ordered Ge₀.₅Si₀.₅O₂ [Pc]; DFT-PBE; calculated E_gap: 4.19 eV
rock salt scandium monoantimonide [Fm3̄m], neutral v(Sc), 32-atom supercell; DFT-PBE; electronic DOS in a window of about ±0.4 eV centered on the Fermi energy: 0.300 states/eV per atom
ordered MgSe₀.₅S₀.₅ [Cm]; PET-MAD-S 1.6 (machine-learned potential); formation energy per atom: -1.57 eV/atom
titanium orthosilicate (TiSiO₄) [I4̄]; DFT-PBEsol; mean electronic dielectric constant ε∞: 2.595; direction-averaged n(0): 1.611; optical anisotropy Δn (ne − no): 0.000
TiSi₄C₅ [R3m], neutral v(Si) (site 1 of 4), 40-atom supercell; DFT (r2SCAN); mean outward relaxation of the nearest neighbours around the defect: 0.301 Å; maximum host-atom displacement Δr_max: 0.379 Å
wurtzite mercury(II) telluride; r2SCAN+rVV10 (remark: doubtful: it includes the strain energy of another functional's geometry); formation energy per atom: -0.15 eV/atom; vs lab value: HgTe (cubic, F-43m): formation enthalpy = -32.2 kJ/mol (298 K)
4H-zinc(II) sulfide, Cd(Zn) (site 1 of 2), sublattice concentration 1/16; MACE-MPA-0 (machine-learned potential); energy of substitution: 0.51 eV
AlHfN2F [P-6m2], (11-20) surface, 10.0 Å film; PBE0@PBE; calculated minimum direct band gap: 2.336 eV
MnB2 [P6/mmm], neutral Mn vacancy, 24-atom cell; WC; electronic DOS in a window of about ±0.4 eV centered on the Fermi energy: 0.312 states/eV per atom; spin polarisation near the Fermi level: 19.48 %; net magnetic moment of the simulation cell (spin only): 3.706 μ_B; max. atomic spin moment ms: 2.195 μ_B
YLuCl6 [C2], sheet, 4 layers; HSE06@PBE; calculated E_gap: 6.32 eV
Al₂InBSb₄ [R3m], (112̄0) surface, 10.5 Å slab; DFT-PBE; calculated minimum direct band gap: 0.526 eV
ordered In₀.₇₅Ga₀.₂₅Te [I4̄2m], (100) surface, 8.3 Å slab; DFT-PBEsol; average nearest-neighbour interatomic distance: 2.841 Å; vertical distance between the film's topmost and bottommost nuclei: 7.119 Å; shortest interatomic contact: 2.627 Å